Simulation summary

According to CHGNet 0.3.0 (machine-learned potential), the (10-10) surface plane of BaMoS3 in P6_3/mmc, no. 194 (17.3 Å thick film) has a surface energy σ of 0.08 J m⁻².

According to PBEsol, the (11-20) surface plane of KBiS2 (potassium bismuth sulfide) in R-3m, no. 166 (10.2 Å thick film) has a surface energy σ of 0.50 J m⁻².

According to MACE-MPA-0 (machine-learned potential), the (100) surface of TaNO in C2/m (12.4 Å film) has a surface energy σ of 0.99 J m⁻².

According to SevenNet-l3i5 (machine-learned potential), the (11-20) surface plane of ordered ZnS0.25Se0.25Te0.5 in P3m1, no. 156 (4.1 Å thick film) has a surface energy σ of 0.14 J m⁻².

At the PBE level, the (101) surface plane of TiSb2 (titanium diantimonide) in I4/mcm, no. 140 (11.0 Å thick film) shows a surface energy σ of 0.89 J m⁻².

At the LAK level, the (010) surface plane of K2AgTaS4 in Fddd, no. 70 (13.5 Å thick film) (remark: doubtful: it includes the strain energy of another functional's geometry) shows a surface energy σ of 0.24 J m⁻².

At the LDA level, the (100) surface of SnPbGe2 in Pmn21 (6.6 Å film) (remark: doubtful: it includes the strain energy of another functional's geometry) shows a surface energy σ of 0.81 J m⁻².

According to PBEsol, the (11-20) surface plane of ordered SnS0.5Se0.5 in R-3m, no. 166 (6.2 Å thick film) has a surface energy σ of 0.55 J m⁻².

At the r2SCAN level, the (001) surface plane of MgHf2O5 in Cmcm, no. 63 (15.5 Å thick film) shows a surface energy σ of 1.93 J m⁻².

At the PBEsol level, the (10-10) surface plane of NiPt in R-3m, no. 166 (4.6 Å thick film) shows a surface energy σ of 2.29 J m⁻².

At the PBEsol level, the (11-20) surface plane of NiAgAl2 in R-3m, no. 166 (5.6 Å thick film) shows a surface energy σ of 1.43 J m⁻².

At the SevenNet-0 (machine-learned potential) level, the (010) surface plane of ordered WGe0.5Si1.5 in Cmmm, no. 65 (4.0 Å thick film) shows a surface energy σ of 1.21 J m⁻².

According to LDA, the (10-10) surface plane of TiSiC2 in P6_3mc, no. 186 (14.0 Å thick film) (remark: doubtful: it includes the strain energy of another functional's geometry) has a surface energy σ of 2.34 J m⁻².

According to PBEsol, the (100) surface plane of TiAu3 in I4/mmm, no. 139 (6.4 Å thick film) (remark: doubtful: it includes the strain energy of another functional's geometry) has a surface energy σ of 1.77 J m⁻².

According to TPSS, the (110) surface plane of α-cesium chloride in Pm-3m, no. 221 (11.5 Å thick film) (remark: doubtful: it includes the strain energy of another functional's geometry) has a surface energy σ of 0.11 J m⁻².

According to PBE, the (001) surface of orthorhombic NiGe in Pnma (5.7 Å film) (remark: doubtful: it includes the strain energy of another functional's geometry) has a surface energy σ of 1.38 J m⁻².

At the PBEsol level, the (010) surface plane of AgGaAsBr in Cc, no. 9 (8.3 Å thick film) shows a surface energy σ of 0.20 J m⁻².

At the SevenNet-0 (machine-learned potential) level, the (110) surface plane of BN (boron nitride) in F-43m, no. 216 (6.4 Å thick film) shows a surface energy σ of 2.54 J m⁻².

At the MACE-MPA-0 (machine-learned potential) level, the (100) surface of MnP-type ZrTe in Pnma (11.1 Å film) shows a surface energy σ of 1.10 J m⁻².

At the PBEsol level, the (100) surface plane of FeNi6 in C2/m, no. 12 (4.1 Å thick film) (remark: doubtful: it includes the strain energy of another functional's geometry) shows a surface energy σ of 2.59 J m⁻².

According to MEAM (force field), the (111) surface plane of face-centered cubic platinum (16.0 Å thick film) has a surface energy σ of 1.71 J m⁻². In the lab, Pt (Fm-3m) shows a mean surface energy of 2.28 J/m² (solid at melting point).

According to vdW-DF-C09, the (110) surface of MgZnO2 in P4/mmm (8.6 Å film) has a surface energy σ of 1.24 J m⁻².

According to PBEsol, the (010) surface of YSc2InAlN5 in Imm2 (9.2 Å film) has a surface energy σ of 1.00 J m⁻².

At the PBE level, the (10-10) surface plane of alpha-beryllium oxide (11.7 Å thick film) shows a surface energy σ of 1.87 J m⁻².

According to PBE, the (100) surface plane of orthorhombic tungsten phosphide (11.4 Å thick film) has a surface energy σ of 2.24 J m⁻².

At the PBEsol level, the (100) surface plane of Y2O2Te (yttrium oxytelluride) in I4/mmm, no. 139 (7.8 Å thick film) shows a surface energy σ of 1.16 J m⁻².

According to PBE, the (100) surface of HfTiO4 in C2/m (10.3 Å film) has a surface energy σ of 0.87 J m⁻².

According to r2SCAN, the (100) surface of K2Au3 in Immm (4.8 Å film) has a surface energy σ of 0.43 J m⁻².

At the optB88-vdW level, the (010) surface plane of VWSi4 in Cmmm, no. 65 (15.6 Å thick film) (remark: doubtful: it includes the strain energy of another functional's geometry) shows a surface energy σ of 2.26 J m⁻².

According to CHGNet 0.3.0 (machine-learned potential), the (001) surface plane of rock-salt lead telluride in Fm-3m, no. 225 (12.9 Å thick film) has a surface energy σ of 0.08 J m⁻².

At the PET-OMat-S (machine-learned potential) level, the (010) surface plane of AuCuSn2 in Imm2, no. 44 (16.0 Å thick film) shows a surface energy σ of 0.87 J m⁻².

At the PBE level, the (100) surface plane of CoNi2Si6 in I4/mmm, no. 139 (3.8 Å thick film) shows a surface energy σ of 1.41 J m⁻².